First-principles data

At the CCSD(T)//ωB97X-D3(BJ) level, the gas-phase dissociation TiCpBr2 → TiBr2 + Cp (remark: not checked against measurements; some of this molecule's thresholds have a large triples correction) shows a bond dissociation energy (BDE) at 0 K of 4.28 eV. According to PBE0-D3(BJ)//ωB97X-D3(BJ), the gas-phase dissociation ScH(OiPr)2 → ScH(OiPr) + OiPr (remark: not checked against measurements) has a bond dissociation energy (BDE) at 0 K of 4.93 eV. According to ωB97M-V//ωB97X-D3(BJ), the reaction Fe(CO)₄(PF₃)(g) → Fe(CO)₃(PF₃)(g) + CO(g) (remark: not checked against measurements; the double hybrid and the other functionals disagree; a ground state's spin is unsure) has a bond dissociation energy (BDE) at 0 K of 1.38 eV. At the CCSD(T)//ωB97X-D3(BJ) level, the gas-phase dissociation Ti(iPr)Cl3 → TiCl3 + iPr (remark: not checked against measurements; some of this molecule's thresholds have a large triples correction) shows a bond dissociation energy (BDE) at 0 K of 2.27 eV. At the B2GP-PLYP-D3(BJ)//ωB97X-D3(BJ) level, the gas-phase dissociation Fe(acac)3 → Fe(acac)2 + acac (acac: acetylacetonato) (remark: not checked against measurements) shows a bond dissociation energy (BDE) at 0 K of 2.23 eV. At the PBE0-D3(BJ)//ωB97X-D3(BJ) level, the gas-phase dissociation LaCl2(OSiMe3) → LaCl2 + OSiMe3 (remark: not checked against measurements) shows a bond dissociation energy (BDE) at 0 K of 5.56 eV. According to r²SCAN-D4//ωB97X-D3(BJ), the gas-phase dissociation Nb(SiMe3)Cl4 → NbCl4 + SiMe3 (remark: not checked against measurements) has a bond dissociation energy (BDE) at 0 K of 1.54 eV. At the CCSD(T)//ωB97X-D3(BJ) level, the reaction HfCl₃(OAc)(g) → HfCl₃(g) + OAc(g) (remark: not checked against measurements) shows a bond dissociation energy (BDE) at 0 K of 5.79 eV. According to CCSD(T)//ωB97X-D3(BJ), the gas-phase dissociation InMe2(NEtMe) → InMe(NEtMe) + CH3 (remark: not checked against measurements) has a bond dissociation energy (BDE) at 0 K of 2.73 eV. According to B2GP-PLYP-D3(BJ)//ωB97X-D3(BJ), the gas-phase dissociation Sc(NMe2)3 → Sc(NMe2)2 + NMe2 (remark: not checked against measurements) has a bond dissociation energy (BDE) at 0 K of 3.79 eV. At the B2GP-PLYP-D3(BJ)//ωB97X-D3(BJ) level, the gas-phase dissociation Co(CO)2(NO)(SMe2) → Co(CO)2(NO) + Me2S (remark: not checked against measurements) shows a bond dissociation energy (BDE) at 0 K of 1.32 eV. According to PBE0-D3(BJ)//ωB97X-D3(BJ), the gas-phase dissociation TiCl3(dmae) → TiCl2(dmae) + Cl (dmae: 2-dimethylaminoethoxo) (remark: not checked against measurements) has a bond dissociation energy (BDE) at 0 K of 3.47 eV. At the B2GP-PLYP-D3(BJ)//ωB97X-D3(BJ) level, the gas-phase dissociation Y(OEt)3 → Y(OEt)2 + OEt (remark: not checked against measurements; a structure keeps a stray imaginary mode) shows a bond dissociation energy (BDE) at 0 K of 4.71 eV. At the ωB97M-V//ωB97X-D3(BJ) level, the gas-phase dissociation Co(C2Me2)(CO)2(NO) → Co(CO)2(NO) + MeC≡CMe (C2Me2: 2-butyne) (remark: not checked against measurements; spin-contaminated) shows a bond dissociation energy (BDE) at 0 K of 0.82 eV. According to CCSD(T)//ωB97X-D3(BJ), the reaction SiCl₃(OAc)(g) → SiCl₃(g) + OAc(g) (remark: not checked against measurements) has a bond dissociation energy (BDE) at 0 K of 5.10 eV. According to CCSD(T)//ωB97X-D3(BJ), the gas-phase dissociation SiMe2(OtBu) → SiMe(OtBu) + CH3 (remark: not checked against measurements) has a bond dissociation energy (BDE) at 0 K of 2.17 eV. At the ωB97M-V//ωB97X-D3(BJ) level, the gas-phase dissociation Ti(OMe)4(SMe2) → Ti(OMe)4 + Me2S (remark: not checked against measurements) shows a bond dissociation energy (BDE) at 0 K of 0.31 eV. At the CCSD(T)//ωB97X-D3(BJ) level, the gas-phase dissociation AlCl2(StBu) → AlCl2 + StBu (remark: not checked against measurements) shows a bond dissociation energy (BDE) at 0 K of 3.88 eV. At the PBE0-D3(BJ)//ωB97X-D3(BJ) level, the reaction La(NCO)₃(g) → La(NCO)₂(g) + NCO(g) (remark: not checked against measurements) shows a bond dissociation energy (BDE) at 0 K of 5.14 eV. At the B2GP-PLYP-D3(BJ)//ωB97X-D3(BJ) level, the gas-phase dissociation W(CO)5(SMe2) → W(CO)4(SMe2) + CO (remark: not checked against measurements) shows a bond dissociation energy (BDE) at 0 K of 1.90 eV. According to CCSD(T)//ωB97X-D3(BJ), the gas-phase dissociation LaCl2(OiPr) → LaCl2 + OiPr (remark: not checked against measurements) has a bond dissociation energy (BDE) at 0 K of 5.18 eV. According to r²SCAN-D4//ωB97X-D3(BJ), the mono-THF adduct WOCl₄(thf) dissociating in the gas phase to WOCl₄ and free tetrahydrofuran (thf: tetrahydrofuran) (remark: not checked against measurements) has a bond dissociation energy (BDE) at 0 K of 0.84 eV.